Nb2CsS4 [Pnnm, No. 58] by r2SCAN+rVV10 → net moment 0.0 μB per atom
NiAu2GeO4 [P2/c] by r2SCAN+U → net moment 0.0 μB per atom